Simulation summary

Q: What does optB88-vdW give for V5Pd7 in C2/m, monoclinic?
A: The average DOS within approximately ±0.4 eV of the Fermi level is 1.013 states/eV per atom.